HSE06 predicts that the point defect La_{Ba} in hexagonal AgBaBi (P6₃/mmc) (1-in-8 replacement) has a theoretical HOMO-LUMO gap of 0.000 eV.
r2SCAN+D3(BJ) predicts that Lu substituting for Hf (site 2 of 3) in Hf3ZrS5Se3 (P3m1) (1 in 9) has a theoretical HOMO-LUMO gap of 0.000 eV.
r2SCAN+rVV10 gives the point defect V_{At}⁰ in cubic thallium(I) astatide (Fm3̄m) (32-site supercell) a theoretical HOMO-LUMO gap of 0.000 eV.
r2SCAN predicts that the point defect Pd_{Lu} in fergusonite lutetium orthotantalate (C2/c) (1-in-4 replacement) has a theoretical HOMO-LUMO gap of 0.873 eV.
HSE06 predicts that the point defect V_{Se}⁰ (site 3 of 4) in monoclinic Pt₃Se₈Sn (C2/m) (24-site supercell) has a theoretical HOMO-LUMO gap of 0.000 eV.
r2SCAN+rVV10 gives Pb substituting for Ag in BaCaAg2As2 (P-3m1) (1 in 8) (remark: doubtful: the moment doesn't fit the electron count, so bands are partly filled on this k-mesh) a theoretical HOMO-LUMO gap of 0.000 eV.
MS-PBEl predicts that monoclinic As₅Ga₅In₂Sb₂ (Cm) has a theoretical HOMO-LUMO gap of 0.000 eV.
PBEsol predicts that the point defect Sn_{P} (4-fold site) in triclinic P₃Sr₂Zn₂ (P1̄) (1-in-12 replacement) has a theoretical HOMO-LUMO gap of 0.000 eV.
HSE06 gives the point defect Hᵢ⁰ in tetragonal La₄O₂Sn₃Sr₂ (I4/mmm) (33-site supercell) a theoretical HOMO-LUMO gap of 0.000 eV.
vdW-DF-cx gives the point defect V_{As}⁰ in orthorhombic AsIrTe (Pmn2₁) (24-site supercell) a theoretical HOMO-LUMO gap of 0.000 eV.
r2SCAN predicts that the point defect W_{Si} (site 2 of 3) in orthorhombic barium silicide (1-in-16 replacement) has a theoretical HOMO-LUMO gap of 0.000 eV.
HSE06 gives Lu substituting for Cr in C40 CrSi2 (P6222) (1 in 9) a theoretical HOMO-LUMO gap of 0.000 eV.
PBEsol gives the point defect Pd_{Zn} in LiNbO3-type zinc tin trioxide (1-in-8 replacement) a theoretical HOMO-LUMO gap of 0.000 eV.
SCAN+rVV10 predicts that the point defect Bi_{Sb} (next to 1 Al and 3 In) in trigonal AlInPSb (P3m1) (1-in-18 replacement) has a theoretical HOMO-LUMO gap of 0.000 eV.
HSE06 gives the point defect V_{Si}⁰ (next to 4 Ge) in rhombohedral GeSi₂Sn (R3m) (32-site supercell) a theoretical HOMO-LUMO gap of 0.000 eV.
PBEsol predicts that the point defect Bi_{Sn} (site 2 of 2) in orthorhombic AuK₃Sn₄ (Pmmn) (1-in-16 replacement) has a theoretical HOMO-LUMO gap of 0.000 eV.
LDA predicts that the point defect Pb_{In} in rhombohedral InS₂Sc (R3̄m) (1-in-7 replacement) has a theoretical HOMO-LUMO gap of 0.000 eV.
WC predicts that In substituting for Ga (site 3 of 4) in Ga4B3As7 (Cm) (1 in 12) has a theoretical HOMO-LUMO gap of 0.190 eV.
HSE06 predicts that the point defect V_{Ba}⁰ in orthorhombic BaSn₂Te₃ (Pmc2₁) (24-site supercell) (remark: doubtful: the step to a band edge, which was taken from another method's bands, may not hold here) has a theoretical HOMO-LUMO gap of 0.000 eV.
r2SCAN predicts that the point defect Ti_{Nb}⁰ in tetragonal Nb₂O₆SrTi₂ (P4/mmm) (44-site supercell) has a theoretical HOMO-LUMO gap of 0.000 eV.
DD-r2SCANH predicts that the point defect V_{H}⁰ in cubic ClCuH₃N (I2₁3) (48-site supercell) has a theoretical HOMO-LUMO gap of 3.185 eV, a total magnetic moment per cell of 1 Bohr magnetons and a highest spin moment of any atom of 0.685 Bohr magnetons.
optPBE-vdW predicts that the point defect As_{Sn}⁰ in orthorhombic AsCuS₄Sn (Imma) (28-site supercell) has a theoretical HOMO-LUMO gap of 0.000 eV.
r2SCAN gives CrMnO4 (Cmcm) (remark: not the ground state) a theoretical HOMO-LUMO gap of 0.000 eV.
HSE06 predicts that the point defect V_{In}⁰ (site 5 of 6) in monoclinic As₆GaIn₆N (Cm) (42-site supercell) (remark: doubtful: the moment doesn't fit the electron count, so bands are partly filled on this k-mesh) has a theoretical HOMO-LUMO gap of 0.000 eV, a total magnetic moment per cell of 1.494 Bohr magnetons and a highest spin moment of any atom of 0.128 Bohr magnetons.